DFT results

## two-atom system of uncharged Ge and Au in free space, lowest-energy state found, with respect to the isolated atoms
scalar-relativistic ωB97M-V results
remark: not checked against measurements
potential energy of interaction with the atoms 1.4 Å apart: 30.21 eV
potential energy of interaction with the atoms 1.5 Å apart: 17.93 eV
potential energy of interaction with the atoms 1.6 Å apart: 10.07 eV
potential energy of interaction with the atoms 1.8 Å apart: 1.858 eV
potential energy of interaction with the atoms 2 Å apart: -1.337 eV
potential energy of interaction with the atoms 2.2 Å apart: -2.389 eV

## two-atom system of uncharged Mo and Ir in free space, lowest-energy state found, with respect to the isolated atoms
scalar-relativistic r2SCAN results
remark: not checked against measurements
potential energy of interaction with the atoms 0.35 Å apart: 10791.0 eV
potential energy of interaction with the atoms 0.4 Å apart: 7405.3 eV
potential energy of interaction with the atoms 0.45 Å apart: 5160.4 eV
potential energy of interaction with the atoms 0.5 Å apart: 3647.9 eV
potential energy of interaction with the atoms 0.6 Å apart: 1963.5 eV
potential energy of interaction with the atoms 0.7 Å apart: 1130.6 eV

## two-atom system of uncharged K and Cr in free space, lowest-energy state found, with respect to the isolated atoms
scalar-relativistic LDA results
remark: not checked against measurements
potential energy of interaction with the atoms 1.1 Å apart: 47.54 eV
potential energy of interaction with the atoms 1.2 Å apart: 31.40 eV
potential energy of interaction with the atoms 1.3 Å apart: 20.74 eV
potential energy of interaction with the atoms 1.4 Å apart: 13.68 eV
potential energy of interaction with the atoms 1.5 Å apart: 9.084 eV
potential energy of interaction with the atoms 1.6 Å apart: 5.992 eV

## two-atom system of uncharged Zr and Tc in free space, lowest-energy state found, with respect to the isolated atoms
scalar-relativistic CCSD(T) results
remark: not checked against measurements
potential energy of interaction with the atoms 1.1 Å apart: 106.9 eV
potential energy of interaction with the atoms 1.2 Å apart: 62.41 eV
potential energy of interaction with the atoms 1.3 Å apart: 35.08 eV
potential energy of interaction with the atoms 1.4 Å apart: 18.25 eV

## two-atom system of uncharged Co and Kr in free space, lowest-energy state found, with respect to the isolated atoms
scalar-relativistic Hartree-Fock results
remark: not checked against measurements
potential energy of interaction with the atoms 1.2 Å apart: 50.00 eV
potential energy of interaction with the atoms 1.3 Å apart: 34.42 eV
potential energy of interaction with the atoms 1.4 Å apart: 24.34 eV
potential energy of interaction with the atoms 1.5 Å apart: 17.16 eV
potential energy of interaction with the atoms 1.6 Å apart: 12.26 eV
potential energy of interaction with the atoms 1.8 Å apart: 6.799 eV

## two-atom system of uncharged Ge and Re in free space, lowest-energy state found, with respect to the isolated atoms
scalar-relativistic LDA results
remark: not checked against measurements; lacks spin-orbit coupling, which matters here
potential energy of interaction with the atoms 1.6 Å apart: 7.653 eV
potential energy of interaction with the atoms 1.8 Å apart: -0.441 eV
potential energy of interaction with the atoms 2 Å apart: -3.569 eV
potential energy of interaction with the atoms 2.2 Å apart: -4.364 eV

## an isolated pair of neutral Sr and Ir atoms, lowest electronic state found, relative to the separate atoms
scalar-relativistic ωB97M-V results
remark: not checked against measurements
potential energy of interaction with the atoms 0.35 Å apart: 9906.7 eV
potential energy of interaction with the atoms 0.4 Å apart: 6818.7 eV
potential energy of interaction with the atoms 0.45 Å apart: 4795.8 eV
potential energy of interaction with the atoms 0.5 Å apart: 3397.1 eV
potential energy of interaction with the atoms 0.6 Å apart: 1804.2 eV
potential energy of interaction with the atoms 0.7 Å apart: 1038.6 eV

## an isolated pair of neutral C and Mn atoms, lowest electronic state found, relative to the separate atoms
scalar-relativistic MP2 results
remark: not checked against measurements
potential energy of interaction with the atoms 0.1 Å apart: 10763.8 eV
potential energy of interaction with the atoms 0.125 Å apart: 7519.6 eV
potential energy of interaction with the atoms 0.15 Å apart: 5498.6 eV
potential energy of interaction with the atoms 0.2 Å apart: 3170.0 eV
potential energy of interaction with the atoms 0.25 Å apart: 1956.6 eV
potential energy of interaction with the atoms 0.3 Å apart: 1280.5 eV

## two-atom system of uncharged Lu and Os in free space, lowest-energy state found, with respect to the isolated atoms
scalar-relativistic Hartree-Fock results
remark: not checked against measurements
potential energy of interaction with the atoms 1 Å apart: 263.7 eV

## two-atom system of uncharged As and Cd in free space, lowest-energy state found, with respect to the isolated atoms
scalar-relativistic r2SCAN results
remark: not checked against measurements
potential energy of interaction with the atoms 0.3 Å apart: 9673.3 eV
potential energy of interaction with the atoms 0.35 Å apart: 6496.3 eV
potential energy of interaction with the atoms 0.4 Å apart: 4583.1 eV
potential energy of interaction with the atoms 0.45 Å apart: 3261.4 eV
potential energy of interaction with the atoms 0.5 Å apart: 2321.2 eV
potential energy of interaction with the atoms 0.6 Å apart: 1269.4 eV

## an isolated pair of neutral Li and B atoms, lowest electronic state found, relative to the separate atoms
scalar-relativistic LDA results
remark: not checked against measurements
potential energy of interaction with the atoms 0.05 Å apart: 3295.7 eV
potential energy of interaction with the atoms 0.07 Å apart: 2136.9 eV
potential energy of interaction with the atoms 0.1 Å apart: 1313.1 eV
potential energy of interaction with the atoms 0.125 Å apart: 952.8 eV
potential energy of interaction with the atoms 0.15 Å apart: 724.6 eV
potential energy of interaction with the atoms 0.2 Å apart: 455.4 eV

## two-atom system of uncharged Rb and Ir in free space, lowest-energy state found, with respect to the isolated atoms
scalar-relativistic CCSD(T) results
remark: not checked against measurements; lacks spin-orbit coupling, which matters here
potential energy of interaction with the atoms 1.1 Å apart: 143.1 eV
potential energy of interaction with the atoms 1.2 Å apart: 89.82 eV
potential energy of interaction with the atoms 1.3 Å apart: 56.48 eV
potential energy of interaction with the atoms 1.4 Å apart: 35.25 eV
potential energy of interaction with the atoms 1.5 Å apart: 21.63 eV
potential energy of interaction with the atoms 1.6 Å apart: 12.92 eV

## two-atom system of uncharged Rh and Te in free space, lowest-energy state found, with respect to the isolated atoms
scalar-relativistic ωB97M-V results
remark: not checked against measurements
potential energy of interaction with the atoms 0.35 Å apart: 8877.8 eV
potential energy of interaction with the atoms 0.4 Å apart: 6128.5 eV
potential energy of interaction with the atoms 0.45 Å apart: 4430.1 eV
potential energy of interaction with the atoms 0.5 Å apart: 3298.9 eV
potential energy of interaction with the atoms 0.6 Å apart: 1880.8 eV
potential energy of interaction with the atoms 0.7 Å apart: 1081.9 eV

## two-atom system of uncharged K and Ba in free space, lowest-energy state found, with respect to the isolated atoms
scalar-relativistic PBE0 results
remark: not checked against measurements
potential energy of interaction with the atoms 1.2 Å apart: 93.18 eV
potential energy of interaction with the atoms 1.3 Å apart: 66.77 eV
potential energy of interaction with the atoms 1.4 Å apart: 48.55 eV
potential energy of interaction with the atoms 1.5 Å apart: 35.21 eV
potential energy of interaction with the atoms 1.6 Å apart: 25.86 eV
potential energy of interaction with the atoms 1.8 Å apart: 14.31 eV

## two-atom system of uncharged Sn and La in free space, lowest-energy state found, with respect to the isolated atoms
scalar-relativistic ωB97M-V results
remark: not checked against measurements
potential energy of interaction with the atoms 1.4 Å apart: 66.44 eV
potential energy of interaction with the atoms 1.5 Å apart: 46.11 eV
potential energy of interaction with the atoms 1.6 Å apart: 31.68 eV
potential energy of interaction with the atoms 1.8 Å apart: 14.05 eV
potential energy of interaction with the atoms 2 Å apart: 5.297 eV
potential energy of interaction with the atoms 2.2 Å apart: 0.980 eV

## two-atom system of uncharged Ti and Y in free space, lowest-energy state found, with respect to the isolated atoms
scalar-relativistic PBE0 results
remark: not checked against measurements
potential energy of interaction with the atoms 1.2 Å apart: 50.08 eV
potential energy of interaction with the atoms 1.3 Å apart: 31.87 eV
potential energy of interaction with the atoms 1.4 Å apart: 19.97 eV
potential energy of interaction with the atoms 1.5 Å apart: 12.05 eV
potential energy of interaction with the atoms 1.6 Å apart: 6.875 eV
potential energy of interaction with the atoms 1.8 Å apart: 1.704 eV

## an isolated pair of neutral Sn and Os atoms, lowest electronic state found, relative to the separate atoms
scalar-relativistic Hartree-Fock results
remark: not checked against measurements; lacks spin-orbit coupling, which matters here
potential energy of interaction with the atoms 1.8 Å apart: 10.65 eV
potential energy of interaction with the atoms 2 Å apart: 3.599 eV
potential energy of interaction with the atoms 2.2 Å apart: 0.598 eV

## two-atom system of uncharged As and Kr in free space, lowest-energy state found, with respect to the isolated atoms
scalar-relativistic PBE0 results
remark: not checked against measurements
potential energy of interaction with the atoms 1.3 Å apart: 46.35 eV
potential energy of interaction with the atoms 1.4 Å apart: 31.56 eV
potential energy of interaction with the atoms 1.5 Å apart: 21.55 eV
potential energy of interaction with the atoms 1.6 Å apart: 14.80 eV
potential energy of interaction with the atoms 1.8 Å apart: 7.216 eV
potential energy of interaction with the atoms 2 Å apart: 3.822 eV

## an isolated pair of neutral Ti and La atoms, lowest electronic state found, relative to the separate atoms
scalar-relativistic ωB97M-V results
remark: not checked against measurements
potential energy of interaction with the atoms 0.3 Å apart: 7830.8 eV
potential energy of interaction with the atoms 0.35 Å apart: 5289.1 eV
potential energy of interaction with the atoms 0.4 Å apart: 3731.8 eV
potential energy of interaction with the atoms 0.45 Å apart: 2706.0 eV
potential energy of interaction with the atoms 0.5 Å apart: 1962.0 eV
potential energy of interaction with the atoms 0.6 Å apart: 1062.3 eV

## two-atom system of uncharged Ar and Ru in free space, lowest-energy state found, with respect to the isolated atoms
scalar-relativistic LDA results
remark: not checked against measurements
potential energy of interaction with the atoms 2 Å apart: 0.724 eV
potential energy of interaction with the atoms 2.2 Å apart: 0.170 eV
potential energy of interaction with the atoms 2.4 Å apart: 0.143 eV
potential energy of interaction with the atoms 2.6 Å apart: -0.024 eV
potential energy of interaction with the atoms 2.8 Å apart: -0.082 eV
potential energy of interaction with the atoms 3 Å apart: -0.095 eV

## pair of neutral Cs atoms in vacuum, lowest-energy state found, with respect to the isolated atoms
scalar-relativistic MP2 results
remark: not checked against measurements
potential energy of interaction with the atoms 2.6 Å apart: 2.933 eV
potential energy of interaction with the atoms 2.8 Å apart: 1.648 eV
potential energy of interaction with the atoms 3 Å apart: 0.920 eV
potential energy of interaction with the atoms 3.25 Å apart: 0.409 eV
potential energy of interaction with the atoms 3.5 Å apart: 0.286 eV
potential energy of interaction with the atoms 3.75 Å apart: 0.081 eV

## two-atom system of uncharged Tl and Pb in free space, lowest-energy state found, with respect to the isolated atoms
scalar-relativistic Hartree-Fock results
remark: not checked against measurements; lacks spin-orbit coupling, which matters here
potential energy of interaction with the atoms 1.2 Å apart: 184.5 eV
potential energy of interaction with the atoms 1.3 Å apart: 121.3 eV
potential energy of interaction with the atoms 1.4 Å apart: 79.62 eV
potential energy of interaction with the atoms 1.5 Å apart: 52.60 eV
potential energy of interaction with the atoms 1.6 Å apart: 34.94 eV
potential energy of interaction with the atoms 1.8 Å apart: 15.62 eV

## an isolated pair of neutral Sc and Ni atoms, lowest electronic state found, relative to the separate atoms
scalar-relativistic Hartree-Fock results
remark: not checked against measurements
potential energy of interaction with the atoms 0.2 Å apart: 10909.1 eV
potential energy of interaction with the atoms 0.25 Å apart: 6665.7 eV
potential energy of interaction with the atoms 0.3 Å apart: 4270.2 eV
potential energy of interaction with the atoms 0.35 Å apart: 2877.4 eV
potential energy of interaction with the atoms 0.4 Å apart: 2033.9 eV
potential energy of interaction with the atoms 0.45 Å apart: 1486.0 eV

## two-atom system of uncharged C and Rb in free space, lowest-energy state found, with respect to the isolated atoms
scalar-relativistic PBE0 results
remark: not checked against measurements
potential energy of interaction with the atoms 0.4 Å apart: 933.8 eV
potential energy of interaction with the atoms 0.45 Å apart: 676.7 eV
potential energy of interaction with the atoms 0.5 Å apart: 503.1 eV
potential energy of interaction with the atoms 0.6 Å apart: 297.4 eV
potential energy of interaction with the atoms 0.7 Å apart: 185.5 eV
potential energy of interaction with the atoms 0.8 Å apart: 116.1 eV

## an isolated pair of neutral Na and Mg atoms, lowest electronic state found, relative to the separate atoms
scalar-relativistic PBE0 results
remark: not checked against measurements
potential energy of interaction with the atoms 0.8 Å apart: 94.23 eV
potential energy of interaction with the atoms 0.9 Å apart: 57.53 eV
potential energy of interaction with the atoms 1 Å apart: 36.22 eV
potential energy of interaction with the atoms 1.1 Å apart: 23.73 eV
potential energy of interaction with the atoms 1.2 Å apart: 16.26 eV
potential energy of interaction with the atoms 1.3 Å apart: 11.67 eV

## two-atom system of uncharged Rb and Sb in free space, lowest-energy state found, with respect to the isolated atoms
scalar-relativistic CCSD(T) results
remark: not checked against measurements
potential energy of interaction with the atoms 1.5 Å apart: 37.10 eV
potential energy of interaction with the atoms 1.6 Å apart: 25.94 eV
potential energy of interaction with the atoms 1.8 Å apart: 12.81 eV
potential energy of interaction with the atoms 2 Å apart: 6.458 eV
potential energy of interaction with the atoms 2.2 Å apart: 3.318 eV
potential energy of interaction with the atoms 2.4 Å apart: 1.740 eV

## two-atom system of uncharged Na and Au in free space, lowest-energy state found, with respect to the isolated atoms
scalar-relativistic r2SCAN results
remark: not checked against measurements
potential energy of interaction with the atoms 2 Å apart: -0.997 eV
potential energy of interaction with the atoms 2.2 Å apart: -2.080 eV

## two-atom system of uncharged Co and Rb in free space, lowest-energy state found, with respect to the isolated atoms
scalar-relativistic MP2 results
remark: not checked against measurements; far from CCSD(T), as second order isn't enough
potential energy of interaction with the atoms 1.3 Å apart: 21.60 eV
potential energy of interaction with the atoms 1.4 Å apart: 11.80 eV
potential energy of interaction with the atoms 1.5 Å apart: 6.452 eV
potential energy of interaction with the atoms 1.6 Å apart: 4.881 eV
potential energy of interaction with the atoms 1.8 Å apart: 1.284 eV

## two-atom system of uncharged P and Ar in free space, lowest-energy state found, with respect to the isolated atoms
scalar-relativistic ωB97M-V results
remark: not checked against measurements
potential energy of interaction with the atoms 0.45 Å apart: 903.6 eV
potential energy of interaction with the atoms 0.5 Å apart: 674.2 eV
potential energy of interaction with the atoms 0.6 Å apart: 404.9 eV
potential energy of interaction with the atoms 0.7 Å apart: 264.0 eV
potential energy of interaction with the atoms 0.8 Å apart: 181.4 eV
potential energy of interaction with the atoms 0.9 Å apart: 124.7 eV

## two-atom system of uncharged Y and Ag in free space, lowest-energy state found, with respect to the isolated atoms
scalar-relativistic ωB97M-V results
remark: not checked against measurements
potential energy of interaction with the atoms 1.3 Å apart: 53.46 eV
potential energy of interaction with the atoms 1.4 Å apart: 35.14 eV
potential energy of interaction with the atoms 1.5 Å apart: 23.15 eV
potential energy of interaction with the atoms 1.6 Å apart: 15.23 eV
potential energy of interaction with the atoms 1.8 Å apart: 6.500 eV
potential energy of interaction with the atoms 2 Å apart: 2.329 eV

## two-atom system of uncharged Li and Bi in free space, lowest-energy state found, with respect to the isolated atoms
scalar-relativistic PBE0 results
remark: not checked against measurements; lacks spin-orbit coupling, which matters here
potential energy of interaction with the atoms 1.3 Å apart: 13.57 eV
potential energy of interaction with the atoms 1.4 Å apart: 9.532 eV
potential energy of interaction with the atoms 1.5 Å apart: 6.784 eV
potential energy of interaction with the atoms 1.6 Å apart: 4.762 eV
potential energy of interaction with the atoms 1.8 Å apart: 1.863 eV
potential energy of interaction with the atoms 2 Å apart: 0.242 eV

## two-atom system of uncharged Ar and Cr in free space, lowest-energy state found, with respect to the isolated atoms
scalar-relativistic LDA results
remark: not checked against measurements
potential energy of interaction with the atoms 0.2 Å apart: 8278.5 eV
potential energy of interaction with the atoms 0.25 Å apart: 5242.1 eV
potential energy of interaction with the atoms 0.3 Å apart: 3436.6 eV
potential energy of interaction with the atoms 0.35 Å apart: 2340.3 eV
potential energy of interaction with the atoms 0.4 Å apart: 1636.6 eV
potential energy of interaction with the atoms 0.45 Å apart: 1175.8 eV